La2InO2 (I4/mmm) by r2SCAN+SOC (remark: doubtful: the average over energy may be far from the value at the Fermi level itself, and can even change the other way) → mean density of states in a window of roughly ±0.2 eV centred on EF 0.873 states/eV per atom
monoclinic Cd2TaN3 (C2/m), +0.8% [100] uniaxial strain by HSE06 → maximum distance from N to its first-shell neighbors 2.463 Å, mean lateral strain ε_lat -0.243 %